Calculated properties

formula, symmetry, functional, polycrystalline longitudinal sound velocity [km s⁻¹], polycrystalline transverse sound velocity [km s⁻¹], θD from elastic constants [K]
ordered SrPdAuSi0.5Ge1.5, C2, DFT (PBEsol), 3.956, 2.010, 248.0